DFT results

## gaseous GaBr3(NHMe2), name: tribromo(dimethylamine)gallium
binary-encounter-Bethe (BEB) theory on Hartree-Fock orbitals with an ωB97M-V threshold results
remark: not checked against measurements
σ_max (total electron-impact ionization): 21.6 Å²
electron energy at which the ionization cross section peaks: 68 eV